DFT results

Calculations on a Sr substitutional on Ba (SrBa) in BaPtSi3 in I4mm, No. 107 (1 of 5 replaced) with r²SCAN+SOC yield a DOS near EF (about ±0.4 eV) of 0.307 states/eV per atom. With r2SCAN meta-GGA, we obtain for a neutral O interstitial in Ru2ZnGe in P4/mmm (32-atom cell) a DOS near EF (about ±0.4 eV) of 0.689 states/eV per atom.